{"formula": "low-density a-InGaZnO₄ (ρ = 4.75 g/cm³)", "case": "Zn atom (bonded to 5 O; 2.47 Å from the defect) at interstitial H (charge -1; as a hydroxyl; nearest metals Ga at 2.5 Å, Zn at 2.5 Å, Ga at 2.9 Å, Zn at 2.9 Å and Zn at 3.2 Å)", "xc": "HSE06 on r²SCAN geometries", "remark": "such values missed their lab check; a learned potential made the glass; metals trap two of the electrons, and in HSE06 such forms are almost never as stable as charge +1; includes a lasting rearrangement of the glass", "C_Q (e²qQ/h) of ⁶⁷Zn [MHz]": -17.8}